Computed values

Calculations on an F atom (bonded to Ti of the surface; one of 2 alike) of reacted XeF2 (split into Xe (with no bond to the surface) and 2 × F (on Ti)) on OH-terminated anatase TiO$_{2}$(001) (4.7 terminal OH nm⁻²) (surface concentration Γ = 0.78 nm⁻²) with HSE06 ΔSCF on r2SCAN+rVV10 geometries (remark: its lab check passed, but had no case like this; the real surface's full reconstruction is left out; other products may be lower) yield a F 1s BE (vs. E$_{vac}$ of the adsorbate-free surface, one-point calibration to experiment) of 689.42 eV.
With PBEsol ΔSCF on r2SCAN+rVV10 geometries, we obtain for an F atom (bonded to Ta, and to Hf of the surface; F-Ta 2.05 Å, F-surface Hf 2.13 Å) of intact adsorbed TaF5 on hydroxylated ($\bar{1}$11) face of monoclinic-phase HfO$_{2}$ bearing 2.3 terminal and 2.3 bridging OH groups per square nanometer (surface concentration Γ = 0.76 nm⁻²) (remark: its lab check passed, but had no case like this; partly dissociated, with a bond stretched by over 18%; a bond of the surface opens) a F 1s BE (vs. E$_{vac}$ of the adsorbate-free surface, one-point calibration to experiment) of 690.74 eV.
Calculations on an F atom (bonded to Al of the surface) of reacted CF2 (split into C (on Al and N) and 2 × F (on Al)) on AlN(0001) with 3/4 ML of F (1 ML = one per top-layer Al atom) (surface concentration Γ = 1.00 nm⁻²) with r2SCAN ΔSCF on r2SCAN+rVV10 geometries (remark: its lab check passed, but had no case like this; the slab has an unscreened polarization field; the slab's own field lowers the top's lines by roughly 0.55 eV against the substrate's; other products may be lower) yield a F 1s BE (vs. E$_{vac}$ of the adsorbate-free surface, one-point calibration to experiment) of 690.62 eV.
With HSE06 ΔSCF on r2SCAN+rVV10 geometries, we obtain for an F atom (bonded to Si; the higher in binding energy of 2 such) of intact adsorbed SiF4 on bare (0001) β-Si$_{3}$N$_{4}$ (surface concentration Γ = 0.67 nm⁻²) (remark: its lab check passed, but had no case like this; the surface is metastable, as it has a lower form; partly dissociated, with a bond stretched by over 18%; at best metastable, as a reacted form is lower) a F 1s BE (vs. E$_{vac}$ of the adsorbate-free surface, one-point calibration to experiment) of 693.32 eV.
Calculations on an F atom (bonded to C; F-C 1.37 Å; one of 3 alike) of intact adsorbed hexafluoroacetylacetone (enol) on bare MgO(100) (coverage 0.71 per nm²) with HSE06 ΔSCF on r2SCAN+rVV10 geometries (remark: its lab check passed, but had no case like this; at best metastable, as a reacted form is lower; a bond of the surface opens) yield a F 1s BE (vs. E$_{vac}$ of the adsorbate-free surface, one-point calibration to experiment) of 692.19 eV.
With PBEsol ΔSCF on r2SCAN+rVV10 geometries, we obtain for an F atom (in CHF2; bonded to C; accepting an H bond from N; one of 2 alike) of reacted CF2 (turned into CHF2 (with H from the slab, on N)) on Si(100)-(2×1), with one NH2 and one H on each dimer, and every NH2 on the same side of the row (coverage 0.85 per nm²) (remark: other products may be lower) a F 1s BE (vs. E$_{vac}$ of the adsorbate-free surface, one-point calibration to experiment) of 691.00 eV.
With PBEsol ΔSCF on HSE06 geometries, we obtain for an added F atom (bonded to 1 Al at 1.84 Å and 2 Zn at 2.07 to 2.21 Å; 0.3 Å into the amorphous Al2O3 from the interface) at an O vacancy with added F (charge +1; 0.3 Å into the amorphous Al2O3 from the interface) in a stack of amorphous InGaZn$_{4}$O$_{7}$ capped with amorphous Al$_{2}$O$_{3}$ (remark: atoms' shifts narrowly missed their lab check; one small model of the interface) a core-level F 1s binding energy (on a scale that puts the mean O 1s line of the amorphous Al2O3 at 531 eV, calibrated to one measured line of each element) of 686.04 eV.
Calculations on an F atom (bonded to Al of the surface) of reacted ClF3 (split into Cl (on Al) and 3 × F (on Al)) on bare Al(111) (coverage 0.91 per nm²) with r2SCAN ΔSCF on r2SCAN+rVV10 geometries (remark: its lab check passed, but had no case like this; other products may be lower) yield a binding energy of the F 1s photoemission line (zero at the Fermi level, calibrated using one measured line) of 684.79 eV.
With r2SCAN ΔSCF on HSE06 geometries, we obtain for an added F atom (bonded to 1 Zr at 2.08 Å and 1 Hf at 2.09 Å with an angle of 113°; 0.3 Å into the orthorhombic Hf0.5Zr0.5O2 from the interface) at an O vacancy with added 2 F (charge +2; 0.3 Å into the orthorhombic Hf0.5Zr0.5O2 from the interface) in a stack of layer of (100)-oriented o-Hf$_{0.5}$Zr$_{0.5}$O$_{2}$ with an amorphous SiO$_{2}$ underlayer (remark: atoms' shifts narrowly missed their lab check; one small model of the interface; the alloy is an ordered stand-in; the defect has rebonded away from its first site) a core-level F 1s binding energy (from the valence band maximum of orthorhombic Hf0.5Zr0.5O2, calibrated to one measured line) of 683.70 eV.
Calculations on an added F atom (bonded to 2 Ga at 1.99 to 2.16 Å with an angle of 90°; 0.5 Å into the amorphous SiO2 from the interface at the metal face (0001) of Al0.25Ga0.75N) at a Ga dangling bond (backed by three N) with added F (charge 0; 0.2 Å into the Al0.25Ga0.75N from the interface at the metal face (0001) of Al0.25Ga0.75N) in a stack of slab of Al$_{0.25}$Ga$_{0.75}$N with SiO$_{2}$-covered polar faces with PBEsol ΔSCF on HSE06 geometries (remark: atoms' shifts narrowly missed their lab check; one small model of the interface) yield a F 1s BE referenced to the Al$_{0.25}$Ga$_{0.75}$N VBM (calibrated to a single experimental peak) of 683.03 eV.
Calculations on an added F atom (bonded to 1 Ti at 2.12 Å and 2 Zr at 2.14 to 2.25 Å; 2.1 Å into the orthorhombic Hf0.5Zr0.5O2 from the electrode's outer plane that the polarization points away from) at interstitial F (2.1 Å into the orthorhombic Hf0.5Zr0.5O2 from the electrode's outer plane that the polarization points away from) in a stack of orthorhombic Hf0.5Zr0.5O2 between TiN(111) electrodes with 5.6 more O per nm² with PBEsol ΔSCF on r2SCAN geometries (remark: atoms' shifts narrowly missed their lab check; one small model of the interface; the oxide has a head-to-head domain wall; the oxide's binding energies are probably too high) yield a F 1s CEBE (zero at E$_{F}$, scale calibrated to one measured line) of 685.79 eV.
With HSE06 ΔSCF on HSE06+D3(BJ) geometries, we obtain for an added F atom (bonded to 3 Mo at 2.20 Å; 1.9 Å into the monolayer MoS2 from the interface) at an S vacancy with added 2 F (charge 0; 0.8 Å into the monolayer MoS2 from the interface) in a stack of a-SiO$_{2}$ on monolayer MoS$_{2}$ (remark: atoms' shifts narrowly missed their lab check; one small model of the interface) a F 1s core binding energy relative to E$_{V}$ of monolayer MoS$_{2}$, with one-line calibration to experiment of 684.55 eV.